Calculations on P₂Se [P2₁/m] (under biaxial strain of +1.5% in the (001) plane) with HSE06+D3(BJ) yield a calculated band-gap energy of 0.51 eV.